Task: estimate the r²SCAN result for an O atom (bonded to 1 In, 1 Ga and 1 Zn at 1.86 to 2.09 Å) in a-InGaZnO4 model prepared by cooling at 270 K/ps (defect-free, melt-quenched sample 2) (remark: such values missed their lab check; a learned potential made the glass).
Answer: C_Q(¹⁷O) 5.11 MHz and electric-field-gradient (EFG) asymmetry η 0.34